DFT results

Task: estimate the r²SCAN result for AuZn2Ge (gold zinc germanide) (space group P4/mmm).
Answer: D_calc 10.16 g cm⁻³, nearest-neighbor distance averaged over all atoms 2.610 Å, lattice constant a 3.537 Å, c 5.229 Å and avg. NN distance at the Ge site (10 neighbors) 2.779 Å

Q: What does r²SCAN give for LaGaOSe2 (space group P4/nmm)?
A: The D_calc is 5.935 g cm⁻³, the nearest-neighbor distance averaged over all atoms is 2.362 Å, the lattice constant a is 4.080 Å, the c is 12.86 Å and the avg. NN distance at the Ga site (6 neighbors) is 2.714 Å.

Task: estimate the r²SCAN result for Hf2FeCo3 intermetallic (space group P63/mmc).
Answer: D_calc 11.73 g cm⁻³, nearest-neighbor distance averaged over all atoms 2.544 Å, lattice constant a 4.982 Å, c 7.770 Å and avg. NN distance at the Fe site (6 neighbors) 2.429 Å

Q: What does r²SCAN give for Ga3Al3N5Sb (space group Pmm2)?
A: The D_calc is 4.730 g cm⁻³, the nearest-neighbor distance averaged over all atoms is 1.977 Å, the lattice constant a is 3.123 Å, the unit-cell parameter b is 3.153 Å, the c is 17.18 Å and the avg. NN distance at the Sb site (4 neighbors) is 2.938 Å.

Q: What does GGA-PBEsol give for MnRuPtGa (space group R3m)?
A: The D_calc is 12.78 g cm⁻³, the nearest-neighbor distance averaged over all atoms is 2.600 Å, the lattice constant a is 4.256 Å, the c is 10.46 Å and the avg. NN distance at the Pt site (8 neighbors) is 2.609 Å.

Q: What does r²SCAN give for Ag7Cu intermetallic (space group Pmmm)?
A: The D_calc is 10.22 g cm⁻³, the nearest-neighbor distance averaged over all atoms is 2.805 Å, the lattice constant a is 2.904 Å, the unit-cell parameter b is 5.814 Å, the c is 7.876 Å and the shortest Ag–X distance (X any atom) is 2.769 Å.

Task: estimate the r²SCAN result for Ca4N2HBr (space group R-3m).
Answer: D_calc 3.063 g cm⁻³, nearest-neighbor distance averaged over all atoms 2.545 Å, lattice constant a 3.645 Å, c 38.05 Å and average distance from the Ca site to the atoms in its nearest-neighbour shell 2.516 Å

Q: What does HSE give for rubidium iodide (space group R3m)?
A: The D_calc is 3.410 g cm⁻³, the nearest-neighbor distance averaged over all atoms is 3.715 Å, the lattice constant a is 5.139 Å, the c is 27.12 Å and the avg. NN distance at the I site (6 neighbors) is 3.730 Å.
Measurements on RbI (NaCl type, Fm-3m) find a density of 3.55 g/cm³.

Q: What does r²SCAN give for MgRuCuZn (space group Pmmm)?
A: The D_calc is 7.700 g cm⁻³, the nearest-neighbor distance averaged over all atoms is 2.616 Å, the lattice constant a is 3.389 Å, the unit-cell parameter b is 3.986 Å, the c is 4.060 Å and the avg. NN distance at the Ru site (12 neighbors) is 2.702 Å.

Q: What does r2SCAN+D3(BJ) give for VW3S7Te (space group P3m1)?
A: The D_calc is 7.088 g cm⁻³, the nearest-neighbor distance averaged over all atoms is 2.422 Å, the lattice constant a is 3.211 Å, the c is 25.04 Å and the avg. NN distance at the V site (6 neighbors) is 2.364 Å.

Task: estimate the GGA-PBEsol result for V2Fe3Sn3 intermetallic (space group Pmmm).
Answer: D_calc 8.593 g cm⁻³, nearest-neighbor distance averaged over all atoms 2.662 Å, lattice constant a 3.847 Å, unit-cell parameter b 3.969 Å, c 7.918 Å and avg. NN distance at the V site (12 neighbors) 2.777 Å

Task: estimate the r²SCAN result for Lu8AsP3Sb4 (space group I4/mmm).
Answer: D_calc 8.576 g cm⁻³, nearest-neighbor distance averaged over all atoms 2.907 Å, lattice constant a 8.251 Å, c 11.69 Å and avg. NN distance at the Lu site (6 neighbors) 2.919 Å

Q: What does r²SCAN give for Ga3AlN2Sb2 (space group Pm)?
A: The D_calc is 5.547 g cm⁻³, the nearest-neighbor distance averaged over all atoms is 2.122 Å, the lattice constant a is 4.459 Å, the unit-cell parameter b is 3.374 Å, the c is 10.10 Å and the angle β between the conventional lattice vectors a and c is 90.26 deg.

Q: What does GGA-PBEsol give for SnHg3S4 (tin mercury sulfide) (space group Amm2)?
A: The D_calc is 6.497 g cm⁻³, the nearest-neighbor distance averaged over all atoms is 2.577 Å, the lattice constant a is 4.203 Å, the unit-cell parameter b is 8.792 Å and the c is 11.74 Å.

Task: estimate the r²SCAN result for TaB3 (tantalum boride) (space group R-3m).
Answer: D_calc 9.919 g cm⁻³, nearest-neighbor distance averaged over all atoms 1.869 Å, lattice constant a 3.043 Å, c 26.73 Å and avg. NN distance at the Ta site (10 neighbors) 2.389 Å

Q: What does GGA-PBEsol give for Sc3Sn intermetallic (space group Pm-3m)?
A: The D_calc is 4.792 g cm⁻³, the nearest-neighbor distance averaged over all atoms is 3.144 Å, the lattice constant a is 4.446 Å and the avg. NN distance at the Sc site (12 neighbors) is 3.144 Å.

Q: What does r2SCAN+rVV10 give for Zr5SSe4Te5 (space group P3m1)?
A: The D_calc is 5.709 g cm⁻³, the nearest-neighbor distance averaged over all atoms is 2.777 Å, the lattice constant a is 3.865 Å, the c is 32.42 Å and the avg. NN distance at the Zr site (6 neighbors) is 2.789 Å.

Q: What does r²SCAN give for VGe2 (space group Pnma)?
A: The D_calc is 7.155 g cm⁻³, the nearest-neighbor distance averaged over all atoms is 2.557 Å, the lattice constant a is 6.267 Å, the unit-cell parameter b is 3.413 Å, the c is 8.516 Å and the avg. NN distance at the V site (9 neighbors) is 2.640 Å.

Task: estimate the HSE06+D3 result for CIN (space group Pmmn).
Answer: D_calc 2.925 g cm⁻³, nearest-neighbor distance averaged over all atoms 1.438 Å, lattice constant a 4.517 Å, unit-cell parameter b 6.540 Å, c 5.877 Å and average distance from the I site to the atoms in its nearest-neighbour shell 2.000 Å

Q: What does r²SCAN give for CrRu2Ni9 intermetallic (space group P4/mmm)?
A: The D_calc is 9.411 g cm⁻³, the nearest-neighbor distance averaged over all atoms is 2.521 Å, the lattice constant a is 3.586 Å, the c is 10.73 Å and the avg. NN distance at the Ru site (12 neighbors) is 2.535 Å.

Q: What does r²SCAN give for Ag6SO6 (space group R-3)?
A: The D_calc is 7.511 g cm⁻³, the nearest-neighbor distance averaged over all atoms is 1.925 Å, the lattice constant a is 9.410 Å, the c is 6.705 Å and the avg. NN distance at the S site (6 neighbors) is 1.705 Å.

Q: What does r2SCAN+D3(BJ) give for Sr2MgBr6 (strontium magnesium bromide) (space group C2/m)?
A: The D_calc is 4.265 g cm⁻³, the nearest-neighbor distance averaged over all atoms is 2.800 Å, the lattice constant a is 12.79 Å, the unit-cell parameter b is 4.250 Å, the c is 9.729 Å and the angle β between the conventional lattice vectors a and c is 91.89 deg.

Q: What does r²SCAN give for HfMn2AsP (space group I4mm)?
A: The D_calc is 9.514 g cm⁻³ and the nearest-neighbor distance averaged over all atoms is 2.342 Å.

Task: estimate the GGA-PBEsol result for LaAsSb (space group P4/nmm).
Answer: D_calc 7.055 g cm⁻³, nearest-neighbor distance averaged over all atoms 3.010 Å, lattice constant a 4.329 Å, c 8.430 Å and avg. NN distance at the La site (9 neighbors) 3.213 Å

Task: estimate the r²SCAN result for Hg8S6TeSe (space group Pm).
Answer: D_calc 7.512 g cm⁻³, lattice constant a 7.401 Å, unit-cell parameter b 4.272 Å, angle β between the conventional lattice vectors a and c 99.99 deg and avg. NN distance at the Hg site (4 neighbors) 2.623 Å

Task: estimate the GGA-PBEsol result for Y6As2P3Te (space group C2/m).
Answer: D_calc 5.313 g cm⁻³, nearest-neighbor distance averaged over all atoms 2.809 Å, lattice constant a 17.67 Å, unit-cell parameter b 4.041 Å, c 8.136 Å and angle β between the conventional lattice vectors a and c 103.6 deg

Task: estimate the HSE result for CaTiIrAl (space group F-43m).
Answer: D_calc 7.657 g cm⁻³, nearest-neighbor distance averaged over all atoms 2.786 Å, lattice constant a 6.435 Å and avg. NN distance at the Ca site (8 neighbors) 2.786 Å

Task: estimate the GGA-PBEsol result for InGeP (space group Cm).
Answer: D_calc 5.977 g cm⁻³, nearest-neighbor distance averaged over all atoms 2.527 Å, lattice constant a 5.906 Å, unit-cell parameter b 5.332 Å, c 8.022 Å and angle β between the conventional lattice vectors a and c 106.1 deg

Task: estimate the r²SCAN result for SnGeSi2O8 (space group Pm).
Answer: D_calc 5.644 g cm⁻³, nearest-neighbor distance averaged over all atoms 1.829 Å, lattice constant a 4.355 Å, unit-cell parameter b 2.863 Å, c 8.863 Å and angle β between the conventional lattice vectors a and c 90.11 deg

Q: What does r²SCAN give for YbGa2Al2 intermetallic (space group I4/mmm)?
A: The D_calc is 6.357 g cm⁻³ and the nearest-neighbor distance averaged over all atoms is 2.649 Å.

Task: estimate the r²SCAN result for Ga3AlBAs5 (space group R3m).
Answer: D_calc 4.911 g cm⁻³, nearest-neighbor distance averaged over all atoms 2.339 Å, lattice constant a 3.895 Å, c 48.00 Å and average distance from the As site to the atoms in its nearest-neighbour shell 2.387 Å

Task: estimate the GGA-PBEsol result for Si3ZrO8 (space group P-42m).
Answer: D_calc 4.319 g cm⁻³, nearest-neighbor distance averaged over all atoms 1.703 Å, lattice constant a 4.445 Å, c 5.906 Å and avg. NN distance at the Si site (4 neighbors) 1.689 Å